Simulation summary

crystal  space group  method  density of states within about 0.4 eV of the Fermi level [states/eV per atom]
Ti2TaCu6Pt3  Pmm2  DFT (LDA)  1.063